When ZnMg<sub>5</sub>La<sub>6</sub> (Cmmm) is calculated with r²SCAN, the real relative permittivity (n² − k²) at 633 nm is -8.2 and the Im(ε) at 633 nm is 19. When RhCu<sub>2</sub>Se<sub>4</sub> (P2/m) is calculated with r²SCAN, the real relative permittivity (n² − k²) at 633 nm is 8.9 and the Im(ε) at 633 nm is 12. When Ga<sub>3</sub>In<sub>4</sub>AgSr<sub>2</sub> (P-4m2) is calculated with r²SCAN, the real relative permittivity (n² − k²) at 633 nm is -5.4 and the Im(ε) at 633 nm is 30. When IrLaGe (I4<sub>1</sub>md) is calculated with r²SCAN, the real relative permittivity (n² − k²) at 633 nm is 4.7 and the Im(ε) at 633 nm is 23. We ran r²SCAN on Ti5Ni6Zn (Immm) and found that its real relative permittivity (n² − k²) at 633 nm is 6.8 and its Im(ε) at 633 nm is 13. When Ta<sub>2</sub>CN (P4/mmm) is calculated with r²SCAN, the real relative permittivity (n² − k²) at 633 nm is -24 and the Im(ε) at 633 nm is 8.9. When MgCu2Zn9 (P6/mmm) is calculated with r²SCAN, the real relative permittivity (n² − k²) at 633 nm is -17 and the Im(ε) at 633 nm is 25. We ran r²SCAN on Bi<sub>2</sub>IrZr<sub>6</sub> (P-62m) and found that its real relative permittivity (n² − k²) at 633 nm is 0.66 and its Im(ε) at 633 nm is 21. We ran r²SCAN on Ba2AgAu4Ga3 (P-4m2) and found that its real relative permittivity (n² − k²) at 633 nm is -8.7 and its Im(ε) at 633 nm is 17. When ZrHf<sub>2</sub>B<sub>6</sub> (P6/mmm) is calculated with r²SCAN, the real relative permittivity (n² − k²) at 633 nm is 3.1 and the Im(ε) at 633 nm is 22. When Ir<sub>2</sub>LaSrGe<sub>4</sub> (Amm2) is calculated with r²SCAN, the real relative permittivity (n² − k²) at 633 nm is -2.6 and the Im(ε) at 633 nm is 15. We ran r2SCAN+U on CrAg<sub>2</sub>O<sub>2</sub> (P-3m1) and found that its real relative permittivity (n² − k²) at 633 nm is 1.4 and its Im(ε) at 633 nm is 1.7. When CuCoLa<sub>2</sub>C (P4/mmm) is calculated with r²SCAN, the real relative permittivity (n² − k²) at 633 nm is -0.77 and the Im(ε) at 633 nm is 18. When Zn<sub>2</sub>Rh<sub>4</sub>Mg<sub>2</sub>B (I4/mmm) is calculated with r²SCAN, the real relative permittivity (n² − k²) at 633 nm is -5.0 and the Im(ε) at 633 nm is 12. We ran r²SCAN on ZrIr (Pm-3m) and found that its real relative permittivity (n² − k²) at 633 nm is -4.3 and its Im(ε) at 633 nm is 6.2. We ran r²SCAN on ZnAuRhMg (Pmmm) and found that its real relative permittivity (n² − k²) at 633 nm is -2.6 and its Im(ε) at 633 nm is 16. We ran r²SCAN on YbPdGa2 (Cmcm) and found that its real relative permittivity (n² − k²) at 633 nm is -5.1 and its Im(ε) at 633 nm is 16. When BiGa<sub>3</sub>In<sub>3</sub> (R-3) is calculated with r²SCAN, the real relative permittivity (n² − k²) at 633 nm is -35 and the Im(ε) at 633 nm is 28. When Cu<sub>4</sub>Sb (I4/m) is calculated with r²SCAN, the real relative permittivity (n² − k²) at 633 nm is -11 and the Im(ε) at 633 nm is 20. We ran r²SCAN on Al<sub>5</sub>ZnRu<sub>6</sub> (Immm) and found that its real relative permittivity (n² − k²) at 633 nm is -6.1 and its Im(ε) at 633 nm is 3.2. When RhNi<sub>6</sub>Fe (P-6m2) is calculated with r²SCAN, the real relative permittivity (n² − k²) at 633 nm is -12 and the Im(ε) at 633 nm is 32. We ran r²SCAN on CuNi (P-6m2) and found that its real relative permittivity (n² − k²) at 633 nm is -11 and its Im(ε) at 633 nm is 22. When Hf4AuGa3 (Pmm2) is calculated with r²SCAN, the real relative permittivity (n² − k²) at 633 nm is -2.5 and the Im(ε) at 633 nm is 15. When Rb2LaThS4 (P2/m) is calculated with r2SCAN+rVV10, the real relative permittivity (n² − k²) at 633 nm is 4.8 and the Im(ε) at 633 nm is 1.7. We ran r²SCAN on CuIr<sub>4</sub>Rh<sub>5</sub> (P4/mmm) and found that its real relative permittivity (n² − k²) at 633 nm is -30 and its Im(ε) at 633 nm is 38. We ran r2SCAN+rVV10 on Bi<sub>3</sub>Mg<sub>2</sub>La (Pmc2<sub>1</sub>) and found that its real relative permittivity (n² − k²) at 633 nm is 5.4 and its Im(ε) at 633 nm is 20. We ran r²SCAN on Ni4Zn (I4/m) and found that its real relative permittivity (n² − k²) at 633 nm is -12 and its Im(ε) at 633 nm is 20. We ran r²SCAN on Pt<sub>5</sub>PdMg<sub>6</sub> (Cmmm) and found that its real relative permittivity (n² − k²) at 633 nm is -11 and its Im(ε) at 633 nm is 16. We ran r²SCAN on Sr2IrPdN (P4/mmm) and found that its real relative permittivity (n² − k²) at 633 nm is -0.33 and its Im(ε) at 633 nm is 10. When Rb6HgO2 (P-31m) is calculated with r2SCAN+rVV10, the real relative permittivity (n² − k²) at 633 nm is 0.78 and the Im(ε) at 633 nm is 2.2. We ran r²SCAN on Y5P4Se (C2/m) and found that its real relative permittivity (n² − k²) at 633 nm is 10 and its Im(ε) at 633 nm is 5.7. When CaMg2Pd2Sn2 (R-3m) is calculated with r²SCAN, the real relative permittivity (n² − k²) at 633 nm is -6.0 and the Im(ε) at 633 nm is 5.4.